Calculated properties

[r2SCAN] α-Al2O3 (R-3c), Ga on Al's site next to interstitial H, in its lowest form at each charge (remark: not checked against measurements): V_rel (q = +1, E_F = VBM) = 6.0 Å3, Ω_rel for q = +1 with E_F at the conduction-band minimum = 13.9 Å3, change in formation energy per unit tensile biaxial strain in the (001) plane for charge state +1 with the Fermi level at the valence band maximum = -56 meV/%, strain derivative of the defect formation energy for uniaxial stress along [100] (tensile strain positive), charge state +1, E_F at the VBM, minimum over defect orientations = -53 meV/%, maximum strain derivative of the defect formation energy over orientations, uniaxial tension along [100], charge state +1, Fermi level at the VBM = 4 meV/%